Calculated properties

* gas-phase ion-pair formation e⁻ + SiF3(OMe) → SiF3⁻ + OCH3⁺ (rearranged) + e⁻: CCSD(T)//ωB97X-D3(BJ) (remark: not checked against measurements) 0 K thermochemical threshold energy 10.24 eV
* gas-phase dissociative ionization e⁻ + IrCp(CO)(NH3) → IrCp(NH3)⁺ + CO + 2 e⁻: r2SCAN-D4//ωB97X-D3(BJ) (remark: not checked against measurements) 0 K thermochemical threshold energy 8.86 eV
* ionizing electron–molecule collision e + Cd(OH) → OH + Cd⁺ + 2e in the gas phase: ωB97M-V//ωB97X-D3(BJ) (remark: not checked against measurements) 0 K thermochemical threshold energy 10.20 eV
* electron-attachment-induced cleavage of vapor-phase RuClBr into neutral RuCl and the atomic bromine anion: ωB97M-V//ωB97X-D3(BJ) (remark: not checked against measurements) 0 K thermochemical threshold energy -0.06 eV
* gas-phase dissociative ionization e⁻ + MeOH → OCH3 + H⁺ + 2 e⁻, parent molecule: methanol: CCSD(T)//ωB97X-D3(BJ) 0 K thermochemical threshold energy 18.04 eV
* gas-phase dissociative electron attachment e⁻ + HfCl3(OEt) → HfCl3⁻ + OEt: ωB97M-V//ωB97X-D3(BJ) (remark: not checked against measurements; a structure keeps a stray imaginary mode) 0 K thermochemical threshold energy 4.00 eV
* gas-phase dissociative ionization e⁻ + Co(C2Me2)(CO)(NO) → Co(C2Me2)(CO)⁺ + NO + 2 e⁻, C2Me2: 2-butyne: r2SCAN-D4//ωB97X-D3(BJ) (remark: not checked against measurements) 0 K thermochemical threshold energy 9.32 eV
* dissociative electron attachment to gas-phase Mg(SiH3)2 producing Mg(SiH3)⁻ and SiH3: B2GP-PLYP-D3(BJ)//ωB97X-D3(BJ) (remark: not checked against measurements) 0 K thermochemical threshold energy 1.29 eV
* gas-phase ion-pair formation e⁻ + GeH3(OMe) → GeH2(OMe)⁺ + H⁻ + e⁻: B2GP-PLYP-D3(BJ)//ωB97X-D3(BJ) (remark: not checked against measurements) 0 K thermochemical threshold energy 10.14 eV
* the gas-phase dissociative electron attachment e⁻ + SiMe(OMe)3 → Si(OMe)3⁻ + CH3: r2SCAN-D4//ωB97X-D3(BJ) (remark: not checked against measurements) 0 K thermochemical threshold energy 2.58 eV
* the gas-phase ion-pair formation e⁻ + ReOF5 → ReF5⁺ + O⁻ + e⁻: r2SCAN-D4//ωB97X-D3(BJ) (remark: not checked against measurements) 0 K thermochemical threshold energy 13.97 eV
* gas-phase ion-pair formation e⁻ + Al(allyl)2 → Al(allyl)⁺ (rearranged) + allyl⁻ + e⁻: ωB97M-V//ωB97X-D3(BJ) (remark: not checked against measurements) 0 K thermochemical threshold energy 8.07 eV
* gas-phase ion-pair formation e⁻ + Hf(MeCp)Me(OMe) → Hf(MeCp)Me⁺ + OCH3⁻ + e⁻: B2GP-PLYP-D3(BJ)//ωB97X-D3(BJ) (remark: not checked against measurements) 0 K thermochemical threshold energy 9.72 eV
* dissociative electron attachment to gas-phase ScCl2Br yielding ScCl2⁻ + Br: PBE0-D3(BJ)//ωB97X-D3(BJ) (remark: not checked against measurements) 0 K thermochemical threshold energy 3.05 eV
* gas-phase dissociative electron attachment e⁻ + ZnMe(OH) → Zn(OH) + CH3⁻: r2SCAN-D4//ωB97X-D3(BJ) (remark: not checked against measurements) 0 K thermochemical threshold energy 3.16 eV
* reaction WHCl2(g) + e⁻ → WHCl⁺(g) + Cl⁻(g) + e⁻: B2GP-PLYP-D3(BJ)//ωB97X-D3(BJ) (remark: not checked against measurements) 0 K thermochemical threshold energy 9.17 eV
* gas-phase dissociative electron attachment e⁻ + SnMeF → SnMe⁻ + F: B2GP-PLYP-D3(BJ)//ωB97X-D3(BJ) (remark: not checked against measurements) 0 K thermochemical threshold energy 4.22 eV
* F-atom loss on electron ionization of gaseous GeFI3 (products: GeI3⁺ + F + 2 e⁻): ωB97M-V//ωB97X-D3(BJ) (remark: not checked against measurements) 0 K thermochemical threshold energy 12.43 eV
* gas-phase dissociative electron attachment e⁻ + BH2(vinyl) → BH(vinyl)⁻ (rearranged) + H: PBE0-D3(BJ)//ωB97X-D3(BJ) (remark: not checked against measurements) 0 K thermochemical threshold energy 2.04 eV
* gas-phase dissociative ionization e⁻ + Ru(allyl)Br → Ru(allyl) + Br⁺ + 2 e⁻: PBE0-D3(BJ)//ωB97X-D3(BJ) (remark: not checked against measurements) 0 K thermochemical threshold energy 15.44 eV
* SiH3O⁻ formation via the gas-phase ion-pair process Ga(OSiH3) + e → SiH3O⁻ + Ga⁺ + e: B2GP-PLYP-D3(BJ)//ωB97X-D3(BJ) (remark: not checked against measurements) 0 K thermochemical threshold energy 7.89 eV
* electron-attachment-induced cleavage of vapor-phase TeOF4 into neutral TeOF3 and the atomic fluorine anion: PBE0-D3(BJ)//ωB97X-D3(BJ) (remark: not checked against measurements) 0 K thermochemical threshold energy -0.27 eV
* gas-phase dissociative electron attachment e⁻ + GeF4(SMe2) → GeF3(SMe2) + F⁻: PBE0-D3(BJ)//ωB97X-D3(BJ) (remark: not checked against measurements) 0 K thermochemical threshold energy 1.63 eV
* gas-phase dissociative electron attachment e⁻ + ZnMe(NHMe) → ZnMe⁻ + NHMe: PBE0-D3(BJ)//ωB97X-D3(BJ) (remark: not checked against measurements) 0 K thermochemical threshold energy 2.34 eV
* dissociative electron attachment to gas-phase TiF2(NH2) forming NH2⁻ and TiF2: B2GP-PLYP-D3(BJ)//ωB97X-D3(BJ) (remark: not checked against measurements) 0 K thermochemical threshold energy 3.43 eV
* ionizing collision of an electron with a free PdF2 molecule producing PdF + F⁺ + 2e: PBE0-D3(BJ)//ωB97X-D3(BJ) (remark: not checked against measurements; a ground state's spin is unsure) 0 K thermochemical threshold energy 20.50 eV
* electron-impact fragmentation of Mo(CO)2(PF3) gas into the positive ion Mo(CO)2⁺ and the negative ion PF3⁻: r2SCAN-D4//ωB97X-D3(BJ) (remark: not checked against measurements) 0 K thermochemical threshold energy 10.02 eV
* gas-phase reaction e + SeO2Cl2 → SeO2Cl⁺ + Cl + 2e with rearrangement of the fragment ion: r2SCAN-D4//ωB97X-D3(BJ) (remark: not checked against measurements) 0 K thermochemical threshold energy 11.83 eV
* gas-phase dissociative electron attachment e⁻ + InMe(acac) → In(acac) + CH3⁻, acac: acetylacetonato: ωB97M-V//ωB97X-D3(BJ) (remark: not checked against measurements) 0 K thermochemical threshold energy 0.70 eV
* gas-phase dissociative electron attachment e⁻ + ZnMe(OSiMe3) → Zn(OSiMe3)⁻ + CH3: B2GP-PLYP-D3(BJ)//ωB97X-D3(BJ) (remark: not checked against measurements) 0 K thermochemical threshold energy 1.30 eV
* the gas-phase dissociative ionization e⁻ + WO2I2 → WO2I⁺ + I + 2 e⁻: CCSD(T)//ωB97X-D3(BJ) (remark: not checked against measurements; some of this molecule's thresholds have a large triples correction) 0 K thermochemical threshold energy 12.21 eV
* gas-phase dissociative electron attachment e⁻ + i-C3F7CN → CF3CF(CF2)CN⁻ (much stretched) + F, parent molecule: heptafluoroisobutyronitrile: ωB97M-V//ωB97X-D3(BJ) (remark: not checked against measurements) 0 K thermochemical threshold energy 2.51 eV